Calculated properties

crystal & symmetry & case & theory & specific surface energy [J m-2] \\
\hline
rhombohedral Li-Ga compound Li$_{3}$Ga$_{2}$(11-20) surface & R-3m & 8.7 Å thick film & PBEsol & 0.84 \\